Computed values

Task: estimate the PET-OMat-S (machine-learned potential) result for HfAlC2 [#123].
Answer: incompressibility 199 GPa

Q: What does MACE-MPA-0 (machine-learned potential) give for HfTiN2 [#187]?
A: The incompressibility is 261 GPa.

Q: What does PET-OMAD-S (machine-learned potential) give for SnSi5 [P3m1]?
A: The incompressibility is 75 GPa.

Q: What does MACE-MPA-0 (machine-learned potential) give for FeSn2 [#123]?
A: The incompressibility is 52 GPa.

Task: estimate the LAK result for rock-salt YN [#225].
Answer: incompressibility 167 GPa

Q: What does SevenNet-0 (machine-learned potential) give for cubic diamond (C)?
A: The incompressibility is 392 GPa.
Experiment gives it a bulk modulus of 443 GPa (diamond, 298 K).

Q: What does r2SCAN+D3(BJ)-ATM give for WSSe [#187]?
A: The incompressibility is 54 GPa.

Q: What does SevenNet-0+D3(BJ) (machine-learned potential) give for HfZrSe4 [#119]?
A: The incompressibility is 40 GPa.

Task: estimate the SevenNet-l3i5 (machine-learned potential) result for SnSiO4 [#3].
Answer: incompressibility 23 GPa

Q: What does PET-OMat-S+D3(BJ) (machine-learned potential) give for HfSiC2 [#186]?
A: The incompressibility is 167 GPa.

Task: estimate the PW91 result for Cs [#229].
Answer: incompressibility 2 GPa
In experiments on it, the bulk modulus is 2 GPa (300 K).

Q: What does SevenNet-l3i5 (machine-learned potential) give for Sr2TiPbO6 [P4/mmm]?
A: The incompressibility is 128 GPa.